Calculations on one Ga atom filling a single Ta vacancy 4.0 Å beneath the Al-terminated (110) facet of Al3Ta (Ga moves off-site on relaxation) with RPBE on rescaled rev-vdW-DF2 geometries (remark: the same calculation in rev-vdW-DF2 missed its lab check on pure metals) yield a substitution energy (Ga taken from gaseous GaH3 minus 3/2 H2, Ta returned to solid Ta) of 0.77 eV.

With rev-vdW-DF2, we obtain for F substituting for one Rh atom at a depth of 2.3 Å in Al/Rh-terminated RhAl(110) (F moves off-site on relaxation) (remark: this method missed its lab check on pure metals; metastable, as the impurity lies over 1 eV lower away from the site) a substitution energy (F taken from gaseous HF minus ½ H2, Rh returned to solid Rh) of 2.45 eV and a segregation energy (from the like site 4.3 Å deep, negative if this site is favored) of -0.57 eV.

Calculations on substitutional Hf at the Al site 2.1 Å below the Al/Co-terminated CoAl(110) surface with r2SCAN+rVV10 on rescaled rev-vdW-DF2 geometries (remark: the same calculation in rev-vdW-DF2 missed its lab check on pure metals; the slab may have a lower magnetic state) yield a substitution energy (Hf taken from solid Hf, Al returned to solid Al) of 0.48 eV and a segregation energy (from the like site 4.1 Å deep, negative if this site is favored) of -0.29 eV.

Calculations on In in place of one Nb atom 4.1 Å below the Si-terminated NbSi2(10-12) surface with r2SCAN+rVV10 on rescaled rev-vdW-DF2 geometries (remark: the same calculation in rev-vdW-DF2 missed its lab check on pure metals) yield a substitution energy (In taken from gaseous InH3 minus 3/2 H2, Nb returned to solid Nb) of 2.37 eV.

With BEEF-vdW on rescaled rev-vdW-DF2 geometries, we obtain for Ti in place of one Ni atom 3.8 Å below the Si-terminated NiSi2(111) surface (remark: the same calculation in rev-vdW-DF2 missed its lab check on pure metals; a whole plane shifted sideways, so it may depend on the slab's size) a substitution energy (Ti taken from solid Ti, Ni returned to ferromagnetic solid Ni) of 1.66 eV.

Calculations on Si in place of one Ru atom 0.2 Å below the Ru/Si-terminated CsCl-type RuSi(110) surface with RPBE on rescaled rev-vdW-DF2 geometries (remark: the same calculation in rev-vdW-DF2 missed its lab check on pure metals) yield a substitution energy (Si taken from solid Si, Ru returned to solid Ru) of 1.74 eV and a segregation energy (from the like site 4.2 Å deep, negative if this site is favored) of -1.60 eV.

Calculations on P-substituted Ti(0001) (one host atom replaced in the top layer) with r2SCAN+rVV10 on rescaled rev-vdW-DF2 geometries (remark: the same calculation in rev-vdW-DF2 missed its lab check on pure metals; magnetic, but relaxed without spin) yield a substitution energy (P taken from gaseous PH3 minus 3/2 H2, Ti returned to solid Ti) of -3.27 eV and a segregation energy (from the like site 4.5 Å deep, negative if this site is favored) of -0.97 eV.

With rev-vdW-DF2, we obtain for P substituting for one Si atom at a depth of 5.0 Å in Ni/Si-terminated NiSi(010) (indexed with b < a < c) (remark: this method missed its lab check on pure metals) a substitution energy (P taken from gaseous PH3 minus 3/2 H2, Si returned to solid Si) of -0.18 eV.

With r2SCAN+rVV10 on rescaled rev-vdW-DF2 geometries, we obtain for the Ru(10-10) slab with a single Ni-for-Ru substitution at 4.6 Å depth (remark: the same calculation in rev-vdW-DF2 missed its lab check on pure metals) a substitution energy (Ni taken from ferromagnetic solid Ni, Ru returned to solid Ru) of 0.39 eV.

With r2SCAN+rVV10 on rescaled rev-vdW-DF2 geometries, we obtain for substitutional Ta at the Co site 0.9 Å below the Co/Si-terminated CoSi(100) surface (remark: the same calculation in rev-vdW-DF2 missed its lab check on pure metals; the slab may have a lower magnetic state; the clean slab may be magnetic) a substitution energy (Ta taken from solid Ta, Co returned to ferromagnetic solid Co) of 0.83 eV.

Calculations on S in place of one Al atom 4.0 Å below the Al-terminated Al3Ti(110) surface with BEEF-vdW on rescaled rev-vdW-DF2 geometries (remark: the same calculation in rev-vdW-DF2 missed its lab check on pure metals) yield a substitution energy (S taken from gaseous H2S minus H2, Al returned to solid Al) of -0.21 eV.

With RPBE on rescaled rev-vdW-DF2 geometries, we obtain for substitutional C on the Si site 3.1 Å below the Ni-terminated δ-Ni2Si(100) surface (indexed with b < a < c) (remark: the same calculation in rev-vdW-DF2 missed its lab check on pure metals; the clean slab may be magnetic) a substitution energy (C taken from gaseous CH4 minus 2 H2, Si returned to solid Si) of 4.67 eV.

Calculations on the W(100) slab with a single I-for-W substitution at 3.1 Å depth with rev-vdW-DF2 (remark: this method missed its lab check on pure metals) yield a substitution energy (I taken from gaseous HI minus ½ H2, W returned to solid W) of 4.52 eV and a segregation energy (from the like site 4.6 Å deep, negative if this site is favored) of -0.63 eV.

Calculations on the Cu(111) slab with a single In-for-Cu substitution at 4.1 Å depth with rev-vdW-DF2 (remark: this method missed its lab check on pure metals) yield a substitution energy (In taken from gaseous InH3 minus 3/2 H2, Cu returned to solid Cu) of -1.66 eV.

With BEEF-vdW on rescaled rev-vdW-DF2 geometries, we obtain for Ru in place of one N atom 0.8 Å below the N-terminated ε-TaN(10-11) surface (Ru moves off-site on relaxation) (remark: the same calculation in rev-vdW-DF2 missed its lab check on pure metals) a substitution energy (Ru taken from solid Ru, N returned to gaseous NH3 minus 3/2 H2) of 1.68 eV and a segregation energy (from the like site 4.8 Å deep, negative if this site is favored) of -4.88 eV.

Calculations on Hf substituting for one Si atom in the outermost atomic layer of Si-terminated TaSi2(10-12) with BEEF-vdW on rescaled rev-vdW-DF2 geometries (remark: the same calculation in rev-vdW-DF2 missed its lab check on pure metals) yield a substitution energy (Hf taken from solid Hf, Si returned to solid Si) of 1.19 eV and a segregation energy (from the like site 4.2 Å deep, negative if this site is favored) of -0.44 eV.

With BEEF-vdW on rescaled rev-vdW-DF2 geometries, we obtain for one oxygen atom incorporated substitutionally on the titanium sublattice 4.5 Å beneath the C49-TiSi2(021) surface terminated by silicon (axes a < c < b, O relaxes off the site) (remark: the same calculation in rev-vdW-DF2 missed its lab check on pure metals; the real surface would probably be partly covered by its own adatoms) a substitution energy (O taken from gaseous H2O minus H2, Ti returned to solid Ti) of 3.62 eV.

With BEEF-vdW on rescaled rev-vdW-DF2 geometries, we obtain for Al in place of one Ru atom 4.2 Å below the Al/Ru-terminated RuAl(110) surface (remark: the same calculation in rev-vdW-DF2 missed its lab check on pure metals) a substitution energy (Al taken from solid Al, Ru returned to solid Ru) of 0.29 eV.

Calculations on Mg_Al in the surface plane of γ-TiAl(110) (Al termination) (4-atom cell indexing) with rev-vdW-DF2 (remark: this method missed its lab check on pure metals) yield a substitution energy (Mg taken from solid Mg, Al returned to solid Al) of 0.20 eV and a segregation energy (from the like site 5.5 Å deep, negative if this site is favored) of -1.16 eV.

With r2SCAN+rVV10 on rescaled rev-vdW-DF2 geometries, we obtain for substitutional Pt at a lattice site 4.6 Å below the stepped Ir(211) surface (remark: the same calculation in rev-vdW-DF2 missed its lab check on pure metals) a substitution energy (Pt taken from solid Pt, Ir returned to solid Ir) of 0.27 eV.

Calculations on the Rh(111) slab with a single Ta-for-Rh substitution at 4.3 Å depth with RPBE on rescaled rev-vdW-DF2 geometries (remark: the same calculation in rev-vdW-DF2 missed its lab check on pure metals) yield a substitution energy (Ta taken from solid Ta, Rh returned to solid Rh) of -2.06 eV.

With BEEF-vdW on rescaled rev-vdW-DF2 geometries, we obtain for one P atom filling a single Mo vacancy 4.1 Å beneath the Si-terminated (110) facet of Mo3Si (remark: the same calculation in rev-vdW-DF2 missed its lab check on pure metals) a substitution energy (P taken from gaseous PH3 minus 3/2 H2, Mo returned to solid Mo) of 0.85 eV.

Calculations on N_Mo in MoSi2(10-11) (hexagonal, Si termination, site depth 4.6 Å) (N moves off-site on relaxation) with r2SCAN+rVV10 on rescaled rev-vdW-DF2 geometries (remark: the same calculation in rev-vdW-DF2 missed its lab check on pure metals) yield a substitution energy (N taken from gaseous NH3 minus 3/2 H2, Mo returned to solid Mo) of 4.71 eV.

Calculations on Zn in place of one Si atom in the top plane of the Si-terminated MnP-type RhSi(011) surface (axes b < a < c) with RPBE on rescaled rev-vdW-DF2 geometries (remark: the same calculation in rev-vdW-DF2 missed its lab check on pure metals) yield a substitution energy (Zn taken from solid Zn, Si returned to solid Si) of 0.74 eV and a segregation energy (from the like site 4.2 Å deep, negative if this site is favored) of -0.77 eV.